DFT results

Task: estimate the LDA result for ordered CdS₀.₅Te₀.₂₅Se₀.₂₅ in Pm, No. 6 (remark: doubtful: it includes the strain energy of another functional's geometry).
Answer: enthalpy of mixing ΔH_mix from the Pmn21 end members Cd₂SSe and Cd₂STe 4.311 meV atom⁻¹